DFT results

SnTe (Pnma) by HISS+SOC → calculated band gap Eg 0.49 eV [measured: SnTe (phase not stated): band gap 0.3 eV (8e+20 carriers per cm³, 4.2 K, p-type, tunnelling)]
hexagonal MgB₂, under uniaxial strain of -3% in the [11-20] direction by r2SCAN → length of lattice vector c 3.527 Å, ρ_calc 2.720 g/cc, mean NN distance 1.987 Å, minimum first-shell coordination distance d_min of Mg 2.467 Å, longest Mg–X distance (X = first-shell neighbor) 2.519 Å, avg. transverse strain εT 0.447 % [measured: unstrained MgB2 (hexagonal, P6/mmm): a = 3.086, c = 3.524 Å, density 2.57 g/cm³ (298 K)]
GeBrI (C2/m) by rVV10 (remark: without LO-TO splitting) → highest Γ-point phonon frequency 172 1/cm
Be₄Li₂NaKSbP₃ (Cm) by r2SCAN (remark: doubtful) → ⟨ε∞⟩ 7.392, isotropically averaged refractive index n(λ → ∞) 2.719
Zn₂AgMg (I-4m2) by LDA → mean atomic volume 15.1 A^3/atom
Sn₂Si₃Ge₃ (Pm) by HSE06 (remark: doubtful) → conduction-band effective mass 0.12 m_0
AuAsCO (P2₁/m) by HSE06+D3(BJ) → formation enthalpy 0.08 eV/atom
Co₂RuNb (P4/mmm), strained +3% in shear between [001] and [110] by r2SCAN (remark: without LO-TO splitting) → highest Γ-point phonon frequency 246 1/cm
CaTe (F-43m), under 1.5 GPa by r2SCAN (remark: without LO-TO splitting) → highest Γ-point phonon frequency 192 1/cm
ScYSe₂ (P4/mmm) by MS-B86bl → mean atomic volume 22.6 A^3/atom
Ni7Au (Fm-3m) by PBEsol+SOC → density of states within about 0.2 eV of the Fermi energy 1.712 states/eV per atom, largest on-site spin moment 0.674 μ_B, largest magnitude of the atomic orbital moment μL 0.062 μ_B
MgVAsO2F8 (Cm) by r2SCAN+D3(BJ) → ρ_calc 3.083 g/cc, mean NN distance 1.740 Å, lattice parameter a 8.390 Å, b 6.259 Å, length of lattice vector c 7.727 Å, lattice angle β of the conventional cell 117.5 degrees
Al₂Cu₃Ni (Cmmm) by optB88-vdW → density of states within about 0.2 eV of the Fermi energy 0.370 states/eV per atom
In3AlSbP3 (Pmm2) by GW (G0W0 from r2SCAN) → calculated band gap Eg 1.26 eV
RbAsCl₃F (P1), (001) plane strained biaxially by -4.5%, remaining dimensions unchanged by HSE06+BSE → Eb (lowest direct exciton) 1.502 eV, optical gap (lowest bright exciton) 3.227 eV, refractive index n at 589 nm with electron-hole interaction 1.975
IrW (I4₁/amd) by PET-OMAD-S (machine-learned potential) → formation enthalpy -0.16 eV/atom
AuAgNa₂Se₂ (P-6m2) by TM → formation enthalpy -0.49 eV/atom
EuLaPo₂ (P4/mmm) by HSEsol → density of states within about 0.2 eV of the Fermi energy 0.324 states/eV per atom, spin polarization around the Fermi energy 3.14 %, polycrystalline shear modulus in the Voigt-Reuss-Hill approximation 24.21 GPa, Young's modulus (Voigt–Reuss–Hill average) 61.78 GPa, C11 77.25 GPa, C12 52.21 GPa
Mo₃S₂Se₂Te₂ (P3m1) by rVV10 (remark: without LO-TO splitting) → highest Γ-point phonon frequency 347 1/cm
WTaCN (P-6m2) by optB88-vdW → density of states within about 0.2 eV of the Fermi energy 0.179 states/eV per atom
Pb2Sn2S3Se (R-3m), -1.5% uniaxial strain along [0001] by r2SCAN+rVV10 → mean atomic volume 25.7 A^3/atom
ScHg₂CuSe₄ (I-4), keeping the CuHg₂AlSe₄ lattice by PBEsol (remark: without LO-TO splitting) → highest Γ-point phonon frequency 294 1/cm
half-Heusler CaLiP (F-43m) by PBEsol (remark: without LO-TO splitting) → highest Γ-point phonon frequency 295 1/cm
HfCo2Cu (P4/mmm) by r2SCAN → lowest Γ-point phonon frequency excluding acoustic modes (imaginary reported as negative) 147.8 1/cm
Ga₃AlCr (R-3m) by HSE06 → formation enthalpy 0.05 eV/atom
B11 TiAu (P4/nmm), +2.4% uniaxial strain along [001], other dimensions held by PBEsol → calculated band gap Eg 0.00 eV
LaIrSn3 (I4mm) by PBEsol → density of states within about 0.2 eV of the Fermi energy 0.349 states/eV per atom, polycrystalline shear modulus in the Voigt-Reuss-Hill approximation 26.02 GPa, Young's modulus (Voigt–Reuss–Hill average) 71.15 GPa, C11 146.8 GPa, C12 50.78 GPa, C13 67.66 GPa
In₂Pt₃W (P4/mmm) by AM05 → formation enthalpy -0.27 eV/atom
AlGa₅N₆ (Cmmm) by r2SCAN → formation enthalpy -0.38 eV/atom
SnLa₂MgO₆ (R-3) by MACE-MPA-0 (machine-learned potential) → mean atomic volume 13.1 A^3/atom
Hg₃BeTeS₃ (R3m) by PBEsol → formation enthalpy -0.31 eV/atom
ZnNi₄La (Cmmm) by r2SCAN → density of states within about 0.2 eV of the Fermi energy 0.625 states/eV per atom